Simulation summary

At the PBE+U level, Ni4CdSrO8 [Imm2, no. 44] shows a volume of 13.3 Å³ per atom. At the rSCAN level, HgGeAsBi [R3m, no. 160] (remark: doubtful: it includes the strain energy of another functional's geometry) shows a formation energy of 0.26 eV per atom. At the PBEsol0 level, Y2Ge2O5 [P-3m1] (on the lattice of Sc2Ge2O5) shows a theoretical smallest direct gap of 2.375 eV. At the DFT (PBE) level, InGaSeTe [P4/mmm] (remark: without LO-TO splitting) shows a highest zone-center phonon of 155 cm⁻¹. According to DFT (PBEsol), SnSi5C6 [P3m1, no. 156] has an electron effective mass of 0.44 electron masses. According to DFT (LDA), ordered Al1.5Ga0.5O3 [R3, no. 146] has a volume of 8.7 Å³ per atom. At the DFT (PBE) level, a nanosheet of vanadium disulfide (on the lattice of WS2) shows an electron affinity of 5.89 eV. According to PET-MAD-S 1.6 (machine-learned potential), ZnAgPt2 [Pmmm, no. 47] (-1% biaxial strain in the (100) plane) has a volume of 15.2 Å³ per atom.